[r²SCAN] CaLa4Mg2 (R-3m): ρλ figure of merit along the worst transport axis = 21.9 ×10⁻¹⁶ Ω m²
[r2SCAN+rVV10] AgSn2Sb (R-3m): ρλ figure of merit along the worst transport axis = 12.2 ×10⁻¹⁶ Ω m²
[r²SCAN] Y3SiS2 (P-3m1): ρλ figure of merit along the worst transport axis = 24.6 ×10⁻¹⁶ Ω m²
[r²SCAN] Sc6PtAl3 (P21/m): ρλ figure of merit along the worst transport axis = 48.1 ×10⁻¹⁶ Ω m², current spin polarisation P = -2 %
[r²SCAN] Y3CSe2 (Immm): ρλ figure of merit along the worst transport axis = 31.2 ×10⁻¹⁶ Ω m²
[r2SCAN+rVV10] La6AlTe2 (P-62m): ρλ figure of merit along the worst transport axis = 50.4 ×10⁻¹⁶ Ω m², current spin polarisation P = 12 %
[r2SCAN+rVV10] Ag3Te2Se4 (C2/m): ρλ figure of merit along the worst transport axis = 119 ×10⁻¹⁶ Ω m²
[r2SCAN+rVV10] La6Si2BiTe3 (C2/m): ρλ figure of merit along the worst transport axis = 59.7 ×10⁻¹⁶ Ω m²
[r²SCAN] Ti6Zn5Ga (Cmmm): ρλ figure of merit along the worst transport axis = 22.0 ×10⁻¹⁶ Ω m², current spin polarisation P = 3 %
[r²SCAN] Zr8C2N3 (C2/m): ρλ figure of merit along the worst transport axis = 23.3 ×10⁻¹⁶ Ω m²
[r²SCAN] BaMg6Ga4 (P-6m2): ρλ figure of merit along the worst transport axis = 29.1 ×10⁻¹⁶ Ω m²
[r²SCAN] Ba2Sr (I4/mmm): ρλ figure of merit along the worst transport axis = 62.2 ×10⁻¹⁶ Ω m², current spin polarisation P = 17 %
[r²SCAN] Ag6CrSiO8 (I41/amd): ρλ figure of merit along the worst transport axis = 531 ×10⁻¹⁶ Ω m²
[r²SCAN] Fe3CoNi2 (Cmmm): ρλ figure of merit along the worst transport axis = 10.3 ×10⁻¹⁶ Ω m², current spin polarisation P = 77 %
[r2SCAN+rVV10] K3Pd3As2 (R-3m): ρλ figure of merit along the worst transport axis = 40.8 ×10⁻¹⁶ Ω m²
[r²SCAN] Y4Au3In (P4/mmm): ρλ figure of merit along the worst transport axis = 18.7 ×10⁻¹⁶ Ω m²
[r²SCAN] Sc2Cu2Sn (Cmmm): ρλ figure of merit along the worst transport axis = 18.6 ×10⁻¹⁶ Ω m²
[r²SCAN] Hf6RuSi2 (P-62m): ρλ figure of merit along the worst transport axis = 21.9 ×10⁻¹⁶ Ω m²
[r2SCAN+rVV10] Y2InSe (R-3m): ρλ figure of merit along the worst transport axis = 22.0 ×10⁻¹⁶ Ω m²
[r²SCAN] CaY3Ag2 (Pmc21): ρλ figure of merit along the worst transport axis = 54.7 ×10⁻¹⁶ Ω m²
[r²SCAN] TiNbP2 (P-3m1): ρλ figure of merit along the worst transport axis = 31.5 ×10⁻¹⁶ Ω m²
[r²SCAN] Ba4Hg3Tl (I4/mmm): ρλ figure of merit along the worst transport axis = 20.5 ×10⁻¹⁶ Ω m²
[r2SCAN+rVV10] Y4GaTe3 (P2/c): ρλ figure of merit along the worst transport axis = 35.8 ×10⁻¹⁶ Ω m²
[r²SCAN] V5Mo (Cmmm): ρλ figure of merit along the worst transport axis = 8.91 ×10⁻¹⁶ Ω m²
[r2SCAN+U] CuZnRhO4 (Imma): ρλ figure of merit along the worst transport axis = 86.9 ×10⁻¹⁶ Ω m², current spin polarisation P = 100 %
[r²SCAN] Sc5Ir6Sn (Immm): ρλ figure of merit along the worst transport axis = 93.5 ×10⁻¹⁶ Ω m², current spin polarisation P = 78 %
[r²SCAN] Ho2Al3Ge4 (Cmce): ρλ figure of merit along the worst transport axis = 73.4 ×10⁻¹⁶ Ω m²
[r²SCAN] YAg2SnSe4 (P2/m): ρλ figure of merit along the worst transport axis = 53.6 ×10⁻¹⁶ Ω m²
[r²SCAN] ZrMn4Pt15 (P4/mmm): ρλ figure of merit along the worst transport axis = 17.3 ×10⁻¹⁶ Ω m², current spin polarisation P = 5 %
[r²SCAN] ScZr4Se8 (R-3m): ρλ figure of merit along the worst transport axis = 55.6 ×10⁻¹⁶ Ω m²
[r²SCAN] HfCuSn2 (P4/nmm): ρλ figure of merit along the worst transport axis = 19.3 ×10⁻¹⁶ Ω m²
[r²SCAN] Sc3MgN (Cm): ρλ figure of merit along the worst transport axis = 125 ×10⁻¹⁶ Ω m²